First-principles data

WMoO6 in Pmc21; rVV10 (remark: without LO-TO splitting); highest zone-center phonon frequency: 1012 cm-1
sodium zinc antimonide (NaZnSb) in P4/nmm, (100) face, 6.7 Å film; DFT (PBE); ionization energy: 3.60 eV
Fe2CoMn2 in I4mm, neutral Co monovacancy, 25-atom cell; DFT (PBEsol); density of states within about 0.4 eV of the Fermi level: 1.201 states/eV per atom; spin polarisation near the Fermi level: 37.81 %; net spin moment of the cell: 44.83 μB; largest spin moment on one atom: 2.549 μB
Sc5AlN6 in C2/m; DFT (PBE); formation energy: -1.74 eV/atom